compound	space group	case	method	remark	result
AgGaO4Zn2	I-42m, No. 121	Si_Ga defect	HSE06	further charges may be stable	trap level Et − Ev (+/0) 1.62 eV; trap depth Ec − Et (+/0) 0.03 eV
α-Al2O3	R-3c	Zn on Al's site next to interstitial Cu	HSE06	the host may rearrange around Zn_Al–Cu_i(-2); Zn_Al–Cu_i can rearrange into a lower defect	trap level Et − Ev (0/2−) 7.53 eV; trap depth Ec − Et (0/2−) 0.57 eV